A two-dimensional structure of zirconium nitride iodide (R-3m, #166) (layer number N = 1) was studied in optB88-vdW, where its mean electron mass equals 0.61 electron masses.
The (11-20) surface of LiCdO2 (R-3m) (9.6 Å film) was studied in PBEsol (remark: doubtful), where its density of states within about 0.2 eV of the Fermi level equals 0.879 states/eV per atom.
Within r2SCAN, the TiWO4(100) surface (Imm2, #44) (film thickness 6.0 Å) is found to have an ionization potential of 3.97 eV.
Within PBE, the ordered W0.5Mo0.5N(100) surface (Imm2, #44) (film thickness 4.3 Å) is found to have a mean distance to the nearest neighbour of 2.093 Å, a distance between the film's outermost nuclei of 2.718 Å and a shortest distance between two atoms of 2.055 Å.
Substitutional P on the Se site (P_{Se}) (next to 3 W) in WNbSe4 (P-6m2, #187) (1/16 substitution) was studied in r²SCAN+D3(BJ), where its density of states within about 0.4 eV of the Fermi level equals 0.475 states/eV per atom.
Within rev-vdW-DF2, substitutional As on the S site (As_{S}) (site 1 of 2) in SnSTe (P3m1, #156) (1/8 substitution) (remark: doubtful: it includes the strain energy of another functional's geometry) is found to have a substitution energy of 0.96 eV.
the NiCoFe(100) surface (I4mm, #107) (film thickness 6.1 Å) was studied in PBEsol, where its surface energy equals 2.75 J/m².
A neutral vacant Ru site (Va_{Ru}) (site 2 of 2) in Ru3NbO8 (Cmmm, #65) (24-atom host supercell) was studied in PBE, where its density of states within about 0.4 eV of the Fermi level equals 0.661 states/eV per atom.
Within LDA, a (110) film of Li2AgPb (about 9 Å thick, with Sb for the outermost Pb) is found to have a density of states within about 0.2 eV of the Fermi level of 0.271 states/eV per atom.
AgReO4 (I41/a) was studied in PBEsol, where its calculated band gap equals 1.87 eV.
the FeSi-type RuGe(001) surface (film thickness 9.8 Å) was studied in PBE, where its surface energy equals 1.61 J/m².
Within PBE, the Al5Cu3Ni2(110) surface (P4/mmm, #123) (film thickness 4.2 Å) is found to have a density of states within about 0.2 eV of the Fermi level of 0.383 states/eV per atom.
The (010) surface of Sn4GeS3Te2 (R3m) (8.3 Å film) was studied in PBE, where its calculated smallest direct gap equals 0.967 eV.
Within r²SCAN+D3(BJ)-ATM, a neutral vacant Mg site (Va_{Mg}) in Ga2MgGeN4 (I-4, #82) (supercell size: 40 atoms, reference: pure elements) is found to have a defect formation energy of 6.94 eV.
Within optB88-vdW, In3Au2Sb (R3m, #160) (biaxially strained by +2% in the ordered crystal's own (0001) plane) (remark: doubtful) is found to have a density of states within about 0.4 eV of the Fermi level of 0.339 states/eV per atom.
Bi4AsTe4Cl (C2/m, #12) was studied in MACE-MPA-0+D3(BJ) (machine-learned potential), where its volume equals 31.7 Å³ per atom.
A two-dimensional structure of lead chloride iodide was studied in PBEsol (remark: doubtful), where its electron affinity equals 3.95 eV.
Within PBEsol, substitutional Cu on the Zn site (Cu_{Zn}) (site 1 of 2) in ZnCdMgO3 (P3m1, #156) (25% Cu doping) is found to have a lattice constant a of 3.333 Å, a lattice constant c of 16.44 Å, a mean distance from the doped site to its 4 nearest neighbours of 1.979 Å and a change in volume per atom of -0.465 %.
When CuI (F-43m) is measured, the electron affinity is 2.1 eV. Within HSEsol, the zinc blende copper iodide(110) surface (film thickness 19.0 Å) is found to have an electron affinity of 2.96 eV.
the calcium chloride(110) surface (Fm-3m, #225) (film thickness 4.7 Å) was studied in PBEsol, where its mean distance to the nearest neighbour equals 2.658 Å, its distance between the film's outermost nuclei equals 2.633 Å and its shortest distance between two atoms equals 2.658 Å.
Within PBE, the InCa2N(001) surface (Cmcm, #63) (film thickness 10.0 Å) is found to have a mean distance to the nearest neighbour of 2.511 Å, a distance between the film's outermost nuclei of 7.849 Å and a shortest distance between two atoms of 2.342 Å.
the CsCNO(010) surface (Pnma, #62) (film thickness 9.6 Å) was studied in PBEsol, where its calculated smallest direct gap equals 4.466 eV.
Within PBE, the hcp ruthenium(10-10) surface (film thickness 4.7 Å) is found to have a surface energy of 2.80 J/m².
Within PET-MAD-S 1.6 (machine-learned potential), NbTiZr2N4 (C2/m, #12) is found to have a volume of 11.1 Å³ per atom.
Within PBE, ordered Sn0.5Ge0.5O2 (Cmmm, #65) is found to have a calculated band gap of 1.05 eV.
the orthorhombic barium hydride(100) surface (film thickness 9.9 Å) was studied in WC, where its electron affinity equals 2.07 eV.
the VTi2C3(001) surface (Immm, #71) (film thickness 13.5 Å) was studied in r2SCAN, where its work function equals 3.48 eV.
Mg3ZnCd2Te6 (P31m) was studied in HSE06, where its calculated band gap equals 2.16 eV.
Substitutional P on the C site (P_{C}) in HfTiCN (R3m, #160) (1/7 substitution) was studied in PET-MAD-S 1.6 (machine-learned potential), where its substitution energy equals 1.34 eV.
ordered Sc0.5Al0.5N (P4/mmm, #123) was studied in SevenNet-l3i5 (machine-learned potential), where its volume equals 10.2 Å³ per atom.
Zn3BeS3Se (R3m, #160) was studied in PET-MAD-S 1.6 (machine-learned potential), where its lowest optical phonon at the zone centre (negative if imaginary) equals 55.42 cm⁻¹.
Within r²SCAN+D3(BJ), BiSb3S3Te3 (Cm, #8) is found to have an energy of formation of -0.27 eV per atom.